| Formula | Space group | Case | Functional | Density of states within about 0.4 eV of the Fermi energy [states/eV per atom] |
|---|---|---|---|---|
| tetragonal intermetallic Ba2GaBi5 | I4mm | N_i[0], supercell size: 32 atoms | HSE12s | 0.398 |